First-principles data

At the DD-r2SCAN level, the (H_i + N_O) complex in bixbyite indium oxide [#206] (N↑ − N↓ equivalent to 0 μB at q = +2 and 1 μB at q = +1, higher-lying local minimum at q = +2) (remark: one charge is never the lowest (negative U); a lower electronic state was found; one vibration describes it poorly; the host also self-traps holes; from an extrapolated curve; such barriers missed their lab check, and real ones can be far lower) shows a Marcus hole-capture barrier, q = +1 of 0.22 eV.
At the r2SCAN ΔSCF on r2SCAN+rVV10 geometries level, a C atom (in CO; bonded to O, and to 3 Rh of the surface) of the adsorbed product of the step Ni(CO)4 → Ni(CO)3* + CO* on clean (111) surface of rhodium (surface coverage 1.01 nm⁻²) (remark: not checked against measurements; the product may have lower forms) shows a C 1s CLS with the bare substrate's work function added, vs. gaseous Ni(CO)4 (C site bonded to O and Ni) of -3.63 eV, an initial-state part of the C 1s shift (relative to C bonded to O and Ni in gaseous Ni(CO)4, after adding the adsorbate-free surface's work function) of -0.23 eV and a final-state (screening) part of the C 1s shift (relative to C bonded to O and Ni in gaseous Ni(CO)4, after adding the adsorbate-free surface's work function) of -3.40 eV.
At the HSE06 on r2SCAN+rVV10 geometries level, Ce-doped polar orthorhombic HfO2 (Pca2₁) with Ce on 12.5% of cation sites (epitaxial constraint: polar phase (001), biaxial strain -2%, orientation of lowest energy for this phase, 1 SQS, Hf28Ce4O64) (remark: not checked against measurements) shows an energy above the polar Pca2_1 film of -31.6 meV per formula unit.
According to transition-state theory on PBEsol with r2SCAN+rVV10's prefactor, a single Au adatom on Au(111) under 3% of biaxial tension (remark: not checked against measurements) has a single-path hopping rate in the most favourable direction at 25 °C of 1.8e+09 s⁻¹, a single-path hopping rate in the most favourable direction at 100 °C of 7e+09 s⁻¹, a single-path hopping rate in the most favourable direction at 250 °C of 3.4e+10 s⁻¹ and a single-path hopping rate in the most favourable direction at 400 °C of 8.1e+10 s⁻¹.
At the DFT (r2SCAN) level, vacancy-mediated Mo diffusion in tantalum nitride [#189] (Ta-site substitutional–vacancy pair, vacancy also on the Ta site) (remark: this method missed its lab check; may not be converged with the cell's size) shows an activation energy of diffusion at a fixed vacancy concentration of 3.95 eV.
According to RPBE//r2SCAN+rVV10, the reaction Mg* + 2 F* + THF(g) → Mg vacancy + MgF2(THF)(g) at a top Mg atom (originally bonded to 5 F) on MgF2(110) (in-plane supercell area: 1.58 nm2) (remark: not checked against measurements) has an overall reaction energy per removed atom of 3.41 eV.
According to one-shot HSE06 on r2SCAN+rVV10 orbitals and geometries, a polar o-phase (Pca21) ZrO2 (001) film with 6 layers of metal ions and vacuum on both sides (polar axis c, with 1 × (O added as a peroxide) on each face per 27 Å² cell, faces named by its polarization as cut) (remark: not checked against measurements; the film left that phase as it relaxed, and what it became depends on the search; rough, as the bare film leaves this phase) has an energy of the peroxide-bearing film minus that of the bare film and the O2 consumed, per added O of 0.283 eV.
According to transition-state theory with Eckart tunneling on CCSD(T)//ωB97X-D3(BJ), the exchange reaction SiHBr3(g) + SiH4(g) → SiH2Br2(g) + SiH3Br(g) (remark: not checked against measurements; its basis overbinds saddles with such heavy atoms, so the barrier is probably too low) has a log10 k at 100 °C (high-pressure limit, k in cm³ molecule⁻¹ s⁻¹) of -40.2, a log10 k at 200 °C (high-pressure limit, k in cm³ molecule⁻¹ s⁻¹) of -34.4, a log10 k at 300 °C (high-pressure limit, k in cm³ molecule⁻¹ s⁻¹) of -30.6 and a log10 k at 400 °C (high-pressure limit, k in cm³ molecule⁻¹ s⁻¹) of -27.9.
According to rev-vdW-DF2, the reaction Cu(hfac)(cod)* → Cu(cyclo[CCH2CH2CHCHCH2CH2CH])(hfac)* + H* on Al-terminated θ-CuAl2(001) precovered with 1.6 CH3CH(CH2)CH3 per nm² (1.83 nm² cell, cod: 1,5-cyclooctadiene, hfac: hexafluoroacetylacetonate) (remark: this method missed its lab check on clean surfaces' barriers; the layer has a lower arrangement that the search missed; the barrier may be too high, as the path starts above the reactants' lowest state; the barrier may be too low, as DFT didn't follow the whole path; the clean surface was searched harder than the layer; the clean surface's value is doubtful; it binds differently on the clean surface) has a ΔETS relative to the clean surface (gas-phase reference for both) of -0.72 eV.
At the LAK on r2SCAN geometries level, an In atom (bonded to 6 O at 2.14 to 2.25 Å) in amorphous indium-zinc oxide (2:1 In:Zn) (quenched sample no. 7, free of defects) (remark: such values missed their lab check, which had only other elements; a learned potential made the glass) shows a ¹¹⁵In quadrupole coupling C_Q (eQV_zz/h) of 142 MHz.
At the ωB97M-V//r2SCAN+rVV10 level, the reaction Zr(CH3COO)* + F* + CH3COOH(g) → Zr(CH3COO)2* + HF(g) at a top Zr atom (originally bonded to 6 F; already out on the surface, 6.4 Å from its lattice site) on F-covered monoclinic ZrO2(-111), 18.0 F atoms/nm² (restructured surface, 1.33 nm² supercell) (remark: not checked against measurements; the surface has many rebuilt forms, and lower ones may exist; the surface is metastable, as it has a lower form) shows a reaction energy of ligand uptake of -0.59 eV.
At the harmonic transition-state theory on rev-vdW-DF2 level, the reaction Cu(CH3N(CH3)CH2C(CH3)O)(dmap)* → Cu(dmap)* + CH3N(CH3)CH2C(CH3)O* on Al/Cu-terminated η2-CuAl(001) (axes b < c < a) (dmap: 1-dimethylamino-2-propoxide) (remark: this method missed its lab check on barriers; the saddle has no imaginary mode on a rigid slab) shows a log₁₀ of the forward rate constant kf (s⁻¹) at 200 °C of 4.2, a log₁₀ of the forward rate constant kf (s⁻¹) at 300 °C of 5.7, a log₁₀ of the forward rate constant kf (s⁻¹) at 400 °C of 6.8 and a lg(k_rev/s⁻¹) at 300 °C, site-normalised, unit coverages of -4.2.
At the r2SCAN with semicore states level, a Ga atom (bonded to 4 O at 1.79 to 1.87 Å) (the higher in coupling of 2 such) in amorphous Ga-Zn oxide (Ga:Zn = 2:1) (defect-free, quenched sample 4) (remark: such values missed their lab check; a learned potential made the glass) shows a C_Q(⁷¹Ga) of 23.9 MHz.
At the BEEF-vdW on rev-vdW-DF2 geometries level, an ordered monolayer of C6H6O (R-OH → RO* + ½ H2, R = phenyl) on (111) face of bare iridium (Γ = 3.93 molecules nm⁻², 2/cell) (remark: not checked against measurements) shows a bare-surface work function Φ0 of 5.73 eV.
At the LAK on r2SCAN geometries level, an O atom (bonded to 3 Ga; 3.72 Å from the defect) at an O vacancy holding two H (charge +2; as one H on metal and a hydroxyl; the missing O was bonded to 1 In and 2 Ga; nearest metals Ga at 1.8 Å, In at 2.2 Å, Ga at 2.5 Å, Ga at 3.4 Å and Ga at 3.8 Å) in amorphous indium gallium zinc oxide with an atomic ratio of In:Ga:Zn = 2:3:1 (remark: such values missed their lab check; a learned potential made the glass) shows a nuclear quadrupole coupling constant C_Q of ¹⁷O of 5.89 MHz.
According to HISS, an O vacancy in the interfacial region between an amorphous Al2O3 film and the ZnO(11-20) substrate (0.5 Å into the amorphous Al2O3 from interface 1, at a site bonded to 2 Al + 1 Zn, Fermi level at the VBM of ZnO, against O2 molecules) (remark: one site in one model; a lower structure may be missing; not checked against measurements) has an E_form(q = +2) of -2.00 eV.
According to ωB97M-V/C-PCM//B3LYP-D4, the aqueous cleavage of the Si-O bond of Si(OH)3-OSi(OH)2F (a cluster model of SiO2) by acid hydrolysis with H3O⁺ (3 further explicit waters, etchant at 1 mol/L, associative path) (remark: this method missed its lab check; the change with temperature is unreliable; a structure keeps a stray imaginary mode; probably too high, as the hydronium must stay beside the bond) has a lg(k/s⁻¹) per bond from Eyring theory at 80 °C and c(etchant) = 1 mol/L of -2.7 and a lg(k/s⁻¹) per bond from Eyring theory at 160 °C and c(etchant) = 1 mol/L of -1.9.
At the PBEsol on rescaled r2SCAN geometries level, B_i in purple plague [#225] (another low-energy site, B with 1 Au and 4 Al neighbors, 1.40 Å from the nearest ideal Au lattice position) (remark: not checked against measurements; the lowest interstitial has a host atom off its site, which may take a high barrier to reach) shows an energy relative to r2SCAN's most stable site (B next to 8 Al, host Au displaced off the lattice sites), without zero-point energy of 0.39 eV.
According to LAK with a full core hole on r2SCAN geometries, an O atom (neighbours Ga at 1.80 Å (which has 4 O), Zn at 1.91 Å (4 O), Zn at 1.91 Å (4 O); 3.32 Å from the defect) at an O vacancy (charge +2; the missing O was bonded to 1 Ga and 2 Zn; nearest metals Zn at 2.5 Å, Zn at 2.5 Å, Ga at 2.8 Å, Ga at 3.1 Å and Ga at 3.4 Å) in amorphous gallium-zinc oxide (1:1 Ga:Zn) (spectral broadening 1 eV, measured ZnO peak used as the energy calibration standard) (remark: such values missed their lab check; a learned potential made the glass; includes a lasting rearrangement of the glass) has an oxygen K-edge photoabsorption onset (defined by σ reaching 0.25 Mb) of 532.04 eV, a spectral centroid Ec of the oxygen K-edge absorption in the range 528 to 548 eV of 538.50 eV, a position of the 1st of 3 absorption peaks at the O K edge of 534.9 eV, an O K-edge photoabsorption peak location (no. 2 of 3) of 537.5 eV and an energy of the 3rd of 3 peaks in the O K-edge XAS spectrum of 543.0 eV.
At the hybrid DFT (HSE06) level, substitutional C on an O site near the amorphous HfO2/amorphous InGaZn4O7 interface (3.7 Å deep in a-InGaZn4O7, measured from interface 1) (remark: one site in one model; shallow levels aren't counted; a nearby site is lower; a lower state of another sort isn't counted; includes a wider rearrangement of the stack) shows an equilibrium charge state for EF = E_VBM of a-InGaZn4O7 of 6 e and a stable charge state at the CBM of amorphous InGaZn4O7 of 4 e.
At the r2SCAN ΔSCF on r2SCAN+rVV10 geometries level, a Si atom (bonded to N and 3 C; Si-N 1.72 Å, Si-C 1.85 to 1.93 Å) of intact adsorbed SiMe3(NHSiMe3) on bare monoclinic HfO2(001) (coverage 0.95 per nm²) (remark: not checked against measurements; the surface is metastable, as it has a lower form; at best metastable, as a reacted form is lower; a bond of the surface opens) shows a Si 2p3/2 BE shift relative to Si bonded to N and 3 C in gaseous SiMe3(NHSiMe3) of 0.38 eV, an initial-state part of the Si 2p3/2 shift (relative to Si bonded to N and 3 C in gaseous SiMe3(NHSiMe3)) of 1.42 eV and a final-state (screening) part of the Si 2p3/2 shift (relative to Si bonded to N and 3 C in gaseous SiMe3(NHSiMe3)) of -1.04 eV.
At the BEEF-vdW on rev-vdW-DF2 geometries level, an ordered monolayer of the alcohol C8H18O (R-OH → RO* + H*, R = octyl, H* on a surface anion) on clean β-Ga2O3(010) slab (remark: this kind of calculation missed its lab check; at one density or more, includes a rearrangement of the surface) shows a surface density that minimises the energy per adsorbed molecule (1.46, 2.91 and 4.37 compared) of 1.46 molecules/nm².
According to RPBE//r2SCAN+rVV10, the etch step CH2F2(g) → CH2F (on 1 O and 1 Ti) + F (on 1 Ti) (CH2F2 breaking its C-F bond) on bare tetragonal SrTiO3(001), TiO2-ended (1.21 nm² cell) (remark: not checked against measurements) has a reaction barrier with respect to the adsorbed reactant of 1.27 eV, a TS energy relative to separated reactants of 1.38 eV, an activation energy of the reverse reaction of 2.78 eV and an overall barrier (largest rise from any state to a later one) of 1.38 eV.
At the hybrid DFT (HSE06) level, the (C_N + B_Al) complex in aluminum nitride (charge +2, spin 1/2, about Cs symmetry, nucleus: Al with 4 N at 1.86 to 2.02 Å, 3.13 Å from the atom with the most spin, mean of 2 alike) shows an e²qQ/h of ²⁷Al of 7.62 MHz, a η of 0.59, a spin density integrated over the atom's Voronoi cell of 0.016 electrons, a site-projected net spin of s character (PAW sphere) of 0.004 electrons, a p-projected spin magnetization within the atom's PAW sphere of 0.007 electrons and an integrated d spin density inside the atomic PAW sphere of 0.002 electrons.